DFT results

Sc2RhPtIn4 [Amm2] was studied in r2SCAN, where its average Bader volume per Sc atom equals 12.8 Å^3, its average Bader volume per Rh atom equals 23.5 Å^3, its average Bader volume per Pt atom equals 26.4 Å^3 and its average Bader volume per In atom equals 22.0 Å^3.